{"compound": "GaInZnO4", "space_group": "No. 160", "system": "substitutional P on the In site (P_In), ordered model, charge +2, no free-carrier scattering, 1e20 defects/cm³", "method": "PBEsol (partly with r2SCAN force constants) + T-matrix and Boltzmann transport", "remark": "the same calculation in r2SCAN missed its lab check on dopants that give free carriers; the defect's scattering is probably a little low; the real, disordered material conducts heat much less well", "average phonon-defect scattering rate at 0.5 THz due to force-constant changes only [ns⁻¹]": 0.034, "average phonon-defect scattering rate at 1 THz due to force-constant changes only [ns⁻¹]": 0.56, "average phonon-defect scattering rate at 1.5 THz due to force-constant changes only [ns⁻¹]": 3.0, "average phonon-defect scattering rate at 2 THz due to force-constant changes only [ns⁻¹]": 15}